Calculated properties

1. interface model of monoclinic HfO₂(001) on a-SiO₂, O atom (bonded to 1 Si at 1.69 Å and 2 Hf at 2.14 to 2.19 Å; 2.7 Å from the defect's centre; 0.1 Å into the monoclinic HfO2 from the interface) at an O vacancy with added N (charge -1; 0.3 Å into the monoclinic HfO2 from the interface) in a stack: PBEsol ΔSCF on HSE06 geometries (remark: atoms' shifts narrowly missed their lab check; one small model of the interface) O 1s core-level shift relative to the same atom in the defect-free structure -0.60 eV, O 1s core-level shift in the initial-state approximation, with respect to the same atom in the absence of the defect -0.49 eV, final-state (screening) contribution to the O 1s binding energy shift relative to the same atom in the defect-free structure -0.11 eV
2. β-Si₃N₄(0001) with NH₂ at 6.0 × 10¹⁴ cm⁻² and NH at 6.0 × 10¹⁴ cm⁻², reaction Ta-N-H* + TaCl5 → Ta-N-TaCl4* + HCl (next cycle's ligand exchange; following N-H* + TaCl5 → N-TaCl4* + HCl and then N-TaCl4* + NH3 → N-TaCl3(NH2)* + HCl and then N-TaCl3(NH2)* + NH3 → N-TaCl2(NH2)2* + HCl and then N-TaCl2(NH2)2* + NH3 → N-TaCl(NH2)3* + HCl and then N-TaCl(NH2)3* + NH3 → N-Ta(NH2)4* + HCl; the grafted Ta is bonded to one NH of the surface), 1.50 nm² supercell: RPBE//r²SCAN+rVV10 (remark: r2SCAN+rVV10 missed its lab check on barriers; a lower path may exist; the saddle may be that of another motion) activation energy Ea measured from the adsorbed state 0.74 eV, ΔETS (vs. separated reactants) 0.06 eV, ΔE‡_rev (from an intermediate) 0.26 eV, largest energy rise from any state to any later state along the reaction coordinate, including product desorption 0.74 eV
3. the gas-phase protolysis WOF4 + (CH3)2NNH2 → WO(CH3N(CH3)NH)F3 + HF: transition-state theory with Eckart tunneling on r²SCAN-D4//ωB97X-D3(BJ) (remark: the same calculation in ωB97M-V missed its lab check on rates; overstated, as the saddle lies below the reactants) log10 of the bimolecular rate constant in cm³/(molecule·s) at 100 °C (high-pressure limit) -13.0, log10 of the bimolecular rate constant in cm³/(molecule·s) at 200 °C (high-pressure limit) -13.5, log10 of the bimolecular rate constant in cm³/(molecule·s) at 300 °C (high-pressure limit) -13.8, log10 of the bimolecular rate constant in cm³/(molecule·s) at 400 °C (high-pressure limit) -14.0
4. H-decorated V_O near the interface between SiO₂ and the polar Al₀.₂₅Ga₀.₇₅N surfaces, d = 1.0 Å into a-SiO₂ from the metal-polar (0001) Al₀.₂₅Ga₀.₇₅N interface (#1): HSE (remark: one site in one model; the passivant doesn't stay bonded at the defect) total spin magnetisation in charge state +3 0.00 μB, nearest-neighbour distance of the H atom (H–O), q = +3 0.980 angstrom, partial charge of the hydrogen atom from intrinsic atomic orbitals, charge state +3 0.41 e
5. N absorbed interstitially just beneath the CoSi(100) surface with Co/Si termination, 1.3 × 10¹⁴ N atoms/cm², most stable position down to a depth of 2.15 Å: rev-vdW-DF2 (remark: this method missed its lab check on pure metals; the clean slab may be magnetic) ΔE_abs for NH₃(g) → N(abs) + 3/2 H₂(g) (negative if exothermic) 2.27 eV
6. solid Mg(C13H19N2)2 (C13H19N2 has SMILES CC(C)N=c1cccccc1[N-]C(C)C), crystalline molecular solid, P21/c symmetry, primitive-cell Z = 4: rev-vdW-DF2 density ρ 1.186 g cm⁻³, cell edge length parallel to the unique axis 18.117 angstrom
7. gaseous Y(MeCp)2, name: bis(methylcyclopentadienyl)yttrium: G0W0@ωB97X-D3(BJ)//ωB97X-D3(BJ) (remark: not checked against measurements) ionization energy of occupied level 13, counted from the highest, degenerate levels grouped 17.5 eV, ionization energy of occupied level 14, counted from the highest, degenerate levels grouped 17.9 eV, ionization energy of occupied level 15, counted from the highest, degenerate levels grouped 21.2 eV, ionization energy of occupied level 16, counted from the highest, degenerate levels grouped 22.2 eV, ionization energy of occupied level 17, counted from the highest, degenerate levels grouped 23.7 eV, ionization energy of occupied level 18, counted from the highest, degenerate levels grouped 26.5 eV
8. cleavage of the W–O bond by aqueous OH⁻ in the WO₂(OH)-OWO₂OH cluster model of WO₃, 1 additional explicit water molecule(s), etchant 1 mol/L, hydrolysis pathway: r²SCAN-D4/SMD//B3LYP-D4 (remark: this method missed its lab check; includes the metal's uptake of water; the metal may hold too few waters; with so few waters the separated reactants lie too high, so the etchant seems too reactive; forms with a further bridge, which can be much lower, were left out) relative Gibbs energy of the pre-reactive complex (25 °C, separated reactants as zero) -135.7 kJ mol⁻¹
9. a Si dangling bond (backed by three Si) near the interface of HfO2 on Si(001), 0.6 Å into the Si from interface 1, the upper (001) face of Si against HfO2, total charge 0, reaction: Si• + NH3 → Si-NH2 + H: r²SCAN+rVV10 + transition-state theory with a kT/h prefactor (remark: one path at one site in one model; the bonds that change differ from those named; the released atom ends up bonded, not free; the products have a lower arrangement; not checked against measurements) decadic logarithm of the ZPVE-corrected rate constant of the reverse reaction in s⁻¹ at 125 °C 4.3, decadic logarithm of the ZPVE-corrected rate constant of the reverse reaction in s⁻¹ at 400 °C 8.1
10. Co (P63/mmc), under a constant hydrostatic tension of 2 GPa, in tension along [0001], other stresses relaxed, stress and strain counted from the hydrostatic state: GGA-PBEsol (remark: past the first instability in PBEsol) H(ε = 12.5%) − H(ε = 0) in tension 150.2 meV/atom, H(ε = 15%) − H(ε = 0) in tension 203.4 meV/atom, H(ε = 17.5%) − H(ε = 0) in tension 260.0 meV/atom, H(ε = 20%) − H(ε = 0) in tension 318.9 meV/atom, H(ε = 22.5%) − H(ε = 0) in tension 378.8 meV/atom, H(ε = 25%) − H(ε = 0) in tension 438.8 meV/atom
11. aqueous conversion of [Zn(CH2N5)(OH)(H2O)3] (distorted trigonal bipyramidal, singlet, ligand bound by 1 ring N) to [Zn(CH3N5)(OH)2(H2O)] (tetrahedral, singlet, ligand bound by 1 ring N, protonated at ring N), balanced by liquid water; ligand, in any protonation state: 5-aminotetrazolate: r²SCAN-D4/SMD//B3LYP-D4 with no outer waters (remark: not checked against measurements) change in standard Gibbs free energy at 25 °C 7.4 kJ mol⁻¹
12. the reaction BH3* → BH2* + H* on Mo(321) precovered with 3.0 (CH3)3CN per nm², 1.67 nm² cell: harmonic transition-state theory on RPBE//rev-vdW-DF2 (remark: the layer has a lower arrangement that the search missed; counts from the reactant's rearranged layer; the search may have missed a lower arrangement of the layer; any barrier to entering the layer is left out) log10(reaction probability per collision from the gas) at 300 °C, site blocking by the layer ignored 0.0
13. a-GaZnO (Ga:Zn = 2:1), Ga atom (bonded to 4 O; 2.85 Å from the defect) at interstitial H (charge -1; as a hydroxyl; nearest metals Ga at 2.4 Å, Ga at 2.4 Å, Ga at 2.6 Å, Ga at 2.9 Å and Ga at 3.0 Å): HSE06 on r²SCAN geometries (remark: such values missed their lab check; a learned potential made the glass; metals trap two of the electrons; includes a lasting rearrangement of the glass) ⁷¹Ga quadrupole coupling constant (C_Q) 18.6 MHz
14. additional He atom in a-Ti₄₂Si₈N₅₀, in one cell, at the most stable site, with nearby atoms Ti 2.34, N 2.48, N 2.56, N 2.57, Ti 2.57, N 2.69 Å away, without zero-point energy: r²SCAN (remark: not checked against measurements; a learned potential made the glass) solution energy at the most stable site per atom, relative to He gas 0.48 eV
15. bare NiAl(110) surface, ordered monolayer of the thiol C6HF5S (R-SH → RS* + ½ H2, R = pentafluorophenyl), coverage 4.33 molecules nm⁻², 2 per surface cell: rev-vdW-DF2 average number of bonds anchoring the adsorbate to the surface 4 per molecule, mean bond length between adsorbate S and surface Ni 2.25 angstrom, mean bond length between adsorbate S and surface Al 2.55 angstrom
16. amorphous In-Ga-Zn oxide (In:Ga:Zn = 1:3:6), O atom (neighbours Ga at 1.85 Å (which has 4 O), Zn at 1.90 Å (4 O), Zn at 1.91 Å (4 O)), defect-free, quenched sample 6, 1 eV broadening, energy scale calibrated to ZnO's measured peak: r²SCAN with a full core hole (remark: such values missed their lab check; a learned potential made the glass) O K-edge XANES onset energy at σ = 0.25 Mb 532.12 eV, absorption-weighted mean photon energy ⟨E⟩ at the O K edge from 528 to 548 eV 538.66 eV, position of the 1st of 2 absorption peaks at the O K edge 536.9 eV, O K-edge XAS peak position (peak 2 of 2) 546.8 eV
17. zinc-blende SiGe (F-43m), Nb on Si's site, an ordered alloy, charge 0, spin 1/2, about D2d symmetry, nucleus: Nb with 4 Ge at 2.54 Å, part of the defect and with the most spin: r²SCAN on HSE06 geometries (remark: not checked against measurements) ⁹³Nb NQCC -40.5 MHz
18. third intermediate in the aqueous cleavage of the Si-O bond of SiF2-O in the ring SiF2O(SiH2O) (a cluster model of strained SiO2) by H3PO4, 3 further explicit waters, etchant at 1 mol/L, associative path; at this point: adduct: B3LYP-D4/C-PCM Si–O(leaving group) distance 1.822 angstrom
19. a Ge vacancy near the interface of SiO2 on Ge(001), 2.0 Å into the Ge from interface 1, at a site bonded to 4 Ge: HSE (remark: one site in one model) total spin magnetisation in charge state -1 1 μB, minimum Ge–Ge distance across the vacancy (q = -1) 2.99 angstrom, max. Hirshfeld spin per atom (Ge, q = -1) 0.42 μB
20. CH₃O adsorbed on the Rh(111) surface with 1.9 preadsorbed Cp ligands per nm², surface cell area 1.57 nm²: optB88-vdW//rev-vdW-DF2 (remark: the same calculation in rev-vdW-DF2 missed its lab check on clean surfaces) formation energy referenced to gas-phase CH₄, H₂O and H₂ 0.90 eV
21. C (Fd3̄m), S_C-Si_C, charge -1, spin 1/2, about Cs symmetry, nucleus: Si with 3 C at 1.72 to 1.73 Å and 1 S at 1.93 Å, part of the defect, 2.73 Å from the atom with the most spin: HSE (remark: the isotropic part lacks core polarization) ²⁹Si HFC Axx (principal value of smallest magnitude) -29.9 MHz, ²⁹Si principal hyperfine coupling constant (intermediate in magnitude) -31.4 MHz, ²⁹Si HF tensor principal value Aii (largest in magnitude) -34.4 MHz
22. Au (Fm3̄m), Sc solute atom at an Au lattice site, coherent TB on (111),, referenced to the corresponding site in the bulk crystal: r²SCAN (VASP) (remark: not checked against measurements) site energy ΔE in a hexagonal (ABA) stacking environment, 0.0 Å from the central plane of the planar defect 0.026 eV, segregation energy in a cubic-stacked layer 2.4 Å from the fault centre -0.009 eV, segregation energy in a cubic-stacked layer 4.8 Å from the fault centre -0.005 eV
23. SiH₄(ads) on NiSi₂(111) (Si-term., 1.7 PF₃/nm² preadsorbed), surface cell area 1.15 nm²: RPBE//rev-vdW-DF2 (remark: the same calculation in rev-vdW-DF2 missed its lab check on clean surfaces) adsorption energy, with more negative values meaning stronger binding 0.10 eV, adsorption energy penalty vs. the clean surface (positive = weaker binding) 0.01 eV
24. α-Al₂O₃, Ga_Al-V_Al, charge -2, spin 1/2, about C1 symmetry, nucleus: O with 3 Al at 1.86 to 2.00 Å, with the most spin: r²SCAN on HSE06 geometries ¹⁷O NQCC -11.0 MHz, site spin magnetisation (Voronoi-cell integration) 0.694 electrons